Computed values

compound  system  theory  remark  oxygen–nitrogen bond length [angstrom]  interatomic distance of the O-Cu bond (adsorbate to substrate) [angstrom]  height above the topmost non-hydrogen atom of the adsorbate-free surface [angstrom]
clean Cu(100)  O atom (bonded to N, and to Cu of the surface) of intact adsorbed N2O, coverage 0.99 per nm²  r2SCAN+rVV10  at best metastable, as a reacted form is lower  1.32  1.93  1.9